Simulation summary

| formula | symmetry | method | calculated bandgap energy [eV] |
|---|---|---|---|
| Fe$_{2}$PbAs$_{2}$ (iron lead arsenide) | Pm | r²SCAN | 0.1 |